adsorbed CH2CHCHCH2 on Rh(211) / optB88-vdW//rev-vdW-DF2 (remark: the same calculation in rev-vdW-DF2 missed its lab check on binding energies) / harmonic free energy of adsorption at 10 Pa (200 °C) -1.47 eV / harmonic free energy of adsorption at 10 Pa (300 °C) -1.20 eV / harmonic free energy of adsorption at 10 Pa (400 °C) -0.93 eV
aqueous conversion of [Co(C2H4O7P2)(H2O)3]⁻ (octahedral, quintet, ligand bound by 1 alcohol O and 2 phosphoryl O, protonated at phosphoryl O) to [Co(C2H5O7P2)(OH)(H2O)3]⁻ (octahedral, singlet, ligand bound by 2 phosphoryl O, protonated at alcohol O and phosphoryl O), balanced by liquid water; ligand, in any protonation state: 1-hydroxyethane-1,1-diphosphonate / LC-ωPBE-D3(BJ)/SMD//B3LYP-D4 with no outer waters (remark: not checked against measurements; a ligand is largely a radical, so the oxidation state is only formal) / standard Gibbs energy change at 25 °C 31.0 kJ/mol
gas-phase reaction SiPh(NMe2)3 → Si(NMe2)3 + Ph / a collision-limit estimate on ωB97M(2)//PBE0-D3(BJ) (remark: not checked against measurements) / log10 of an upper bound on the high-pressure rate constant in s⁻¹ (200 °C) -28.0 / log10 of an upper bound on the high-pressure rate constant in s⁻¹ (300 °C) -19.5 / log10 of an upper bound on the high-pressure rate constant in s⁻¹ (400 °C) -13.6
gaseous RhBr(CO), name: bromo(carbonyl)rhodium / ωB97X-D3(BJ) / Rh-Br distance 2.410 Å / Rh-C distance 1.926 Å / Br-Rh-C angle 180 degrees
gas-phase dissociative ionization e⁻ + AlF3(SMe2) → AlF3 + Me2S⁺ + 2 e⁻ / CCSD(T)//ωB97X-D3(BJ) (remark: not checked against measurements) / thermochemical threshold energy at 0 K 9.90 eV
H/Si(001)-(2×1), H-covered everywhere but the reaction site, reaction B2H6(g) → BH3* + BH3(g) (dissociative adsorption; one BH3 stays on the Ga atom) at the two atoms of one dimer (bare Si and bare Ga), A = 2.36 nm² per surface cell / r2SCAN+rVV10 (remark: not checked against measurements) / adsorption energy before reaction (negative if bound) -0.37 eV / reaction energy (from the separated reactants to the separated products) 0.38 eV
β-Si3N4(0001) surface terminated with 6.0 Si-H and 6.0 NH groups per nm², HfCl4 adsorbed, cell footprint 1.50 nm², gas pressure set to 10 Pa / transition-state theory on HSE06-D3(BJ)//r2SCAN+rVV10 (remark: not checked against measurements) / log10 of the equilibrium fractional coverage by the intact molecule, ignoring reactions (250 °C) -4.7
nitrogen incorporated in place of oxygen in an amorphous InGaZnO4 network quenched at 270 kelvin per picosecond / DFT-r2SCAN (remark: a learned potential made the glass; not checked against measurements, and a related check on crystals missed; a single hole may be bound too weakly) / standard deviation over sites of the transition level (+1/0) 0.39 eV / standard deviation over sites of the transition level (0/-1) 0.35 eV / standard deviation over sites of the transition level above valence band (+1/0) 0.39 eV / standard deviation over sites of the transition level above valence band (0/-1) 0.34 eV
Mn substituting for Ni at the Σ3 (111)[1-10] symmetric tilt grain boundary in CsCl-type NiAl, 1.76 solute atoms per nm² / r2SCAN + Landauer transport (remark: this method missed its lab check on pure metals' clean boundaries; what a magnetic solute adds depends strongly on the functional; may not be converged) / specific resistance of one spin channel alone (spin up) 1.46 fΩ m² / specific resistance of one spin channel alone (spin down) 2.05 fΩ m²
amorphous oxide with a metal composition of In:Ga:Zn = 2:2:1, In atom (bonded to 6 O and 1 H; to 6 O without the defect; 2.02 Å from the defect) at interstitial H (charge -1; as H on metal; nearest metals In at 1.8 Å, In at 2.0 Å, Ga at 2.8 Å, In at 3.1 Å and Zn at 3.2 Å) / DFT-r2SCAN (remark: such values missed their lab check, which had only other elements; a learned potential made the glass; usually not the lowest form at this charge) / quadrupole coupling C_Q of ¹¹⁵In 155 MHz / field-gradient asymmetry η 0.55
gas-phase reaction iPr-dad → CH3CH(CH3)NCHCHN + CH3CHCH3, iPr-dad: 1,4-diisopropyl-1,4-diazabutadiene / rev-vdW-DF2//PBE0-D3(BJ) (remark: not checked against measurements) / reaction enthalpy at 298 K 314.9 kJ/mol
cyclo[CCHCH2CHCHCHCHCH](ads) + O(ads) → cyclo[CCCH2CHCHCHCHCH](ads) + OH(ads) on Cu(111) / harmonic transition-state theory on RPBE//rev-vdW-DF2 / log10 of the forward rate constant in s⁻¹ (200 °C, per site at unit coverages) 6.8 / log10 of the forward rate constant in s⁻¹ (300 °C, per site at unit coverages) 8.0 / log10 of the forward rate constant in s⁻¹ (400 °C, per site at unit coverages) 8.8 / log10 of the backward rate constant in s⁻¹ (300 °C, per site at unit coverages) 4.5
CH3N(C)CCHN(CH2)CH2 adsorbed on Ni-terminated δ-Ni2Si(100) (axes b < a < c) / RPBE//rev-vdW-DF2 (remark: the same calculation in rev-vdW-DF2 missed its lab check) / formation energy (against CH4(g), NH3(g) and H2(g)) 10.95 eV
Al2O3/Al0.25Ga0.75N(0001), O atom (bonded to 3 Al at 1.83 to 1.90 Å; 2.5 Å from the defect's centre; 1.3 Å into the amorphous Al2O3 from the interface at the N face (000-1) of Al0.25Ga0.75N) at an O vacancy (charge 0; 3.2 Å into the amorphous Al2O3 from the interface at the N face (000-1) of Al0.25Ga0.75N) in a stack / HSE06 ΔSCF (remark: atoms' shifts narrowly missed their lab check; one small model of the interface; the glass has partly ordered) / core-level O 1s binding-energy shift (relative to the same atom without the defect) -0.04 eV
OH-terminated α-cristobalite SiO2(101), 4.9 single SiOH/nm², reaction Y-O-H* + Hf(NMe2)4 → Y-O-Hf(NMe2)3* + HNMe2 (next cycle's ligand exchange; following O-H* + YCp3 → O-Y(C5H5)2* + CpH and then O-Y(C5H5)2* + H2O → O-Y(C5H5)(OH)* + CpH and then O-Y(C5H5)(OH)* + H2O → O-Y(OH)2* + CpH; the grafted Y is bonded to three O and one OH of the surface), A = 1.63 nm² per surface cell / HSE06-D3(BJ)//r2SCAN+rVV10 (remark: r2SCAN+rVV10 missed its lab check on barriers; a barrierless path may exist; a lower path may exist; a surface group had already gained or lost an atom, unlike in the equation; includes a rearrangement after desorption; the reference surface relaxed to a lower form; the starting fragment isn't quite the equation's) / overall barrier (largest rise from any state to a later one, desorption included) 0.25 eV
gaseous AlH2(NHtBu), name: (tert-butylamido)dihydridoaluminium / ωB97M-V without VV10//ωB97X-D3(BJ) / dipole moment 1.36 D